Simulation summary

The complex formed by substitutional Be on the B site and a vacancy on the N sublattice in h-boron nitride (No. 194) (at the measured lattice, charge -1, spin 1/2, about C2v symmetry, nucleus: B with 3 N at 1.40 to 1.46 Å, 2.59 Å from the atom with the most spin, mean of 2 alike) was studied in r2SCAN on HSE06 geometries (remark: in a test radical the isotropic part was over 25% off the all-electron value), where its isotropic ¹¹B hyperfine coupling constant equals 2.77 MHz and its A_dip(¹¹B) (A∥ = A_iso + 2A_dip) equals 1.27 MHz.